{"compound": "FeCoNiO₄", "space_group": "Imma, no. 74", "system": "T/K = 600", "method": "r2SCAN+U", "phonon frequency at 50% of cumulative κ_lat (grain size 100 nm) [cm^-1]": 117, "phonon frequency at 90% of cumulative κ_lat (grain size 100 nm) [cm^-1]": 310}
{"compound": "CeAgGe", "space_group": "P63mc", "system": "at 600 K", "method": "r²SCAN", "phonon frequency at 50% of cumulative κ_lat (grain size 100 nm) [cm^-1]": 51, "phonon frequency at 90% of cumulative κ_lat (grain size 100 nm) [cm^-1]": 106}
{"compound": "ZrPbO₃", "space_group": "R3̄, no. 148", "system": "T/K = 300", "method": "r2SCAN+rVV10", "phonon frequency at 50% of cumulative κ_lat (grain size 100 nm) [cm^-1]": 51, "phonon frequency at 90% of cumulative κ_lat (grain size 100 nm) [cm^-1]": 249}
{"compound": "MgSb₂S₄", "space_group": "C2/m, no. 12", "system": "T/K = 600", "method": "r2SCAN+rVV10", "phonon frequency at 50% of cumulative κ_lat (grain size 100 nm) [cm^-1]": 49, "phonon frequency at 90% of cumulative κ_lat (grain size 100 nm) [cm^-1]": 166}
{"compound": "In₂CaO₄", "space_group": "Pnma, no. 62", "system": "T/K = 300", "method": "r²SCAN", "phonon frequency at 50% of cumulative κ_lat (grain size 100 nm) [cm^-1]": 90, "phonon frequency at 90% of cumulative κ_lat (grain size 100 nm) [cm^-1]": 244}
{"compound": "Ba3Sr9Al4O16F4", "space_group": "P422", "system": "at 300 K", "method": "r²SCAN", "phonon frequency at 50% of cumulative κ_lat (grain size 100 nm) [cm^-1]": 80, "phonon frequency at 90% of cumulative κ_lat (grain size 100 nm) [cm^-1]": 379}
{"compound": "TeSe2", "space_group": "C2", "system": "at 300 K", "method": "r2SCAN+rVV10", "phonon frequency at 50% of cumulative κ_lat (grain size 100 nm) [cm^-1]": 39, "phonon frequency at 90% of cumulative κ_lat (grain size 100 nm) [cm^-1]": 90}
{"compound": "Al₂Ba₃N₄", "space_group": "C2/c, no. 15", "system": "T/K = 300", "method": "r²SCAN", "phonon frequency at 50% of cumulative κ_lat (grain size 100 nm) [cm^-1]": 84, "phonon frequency at 90% of cumulative κ_lat (grain size 100 nm) [cm^-1]": 410}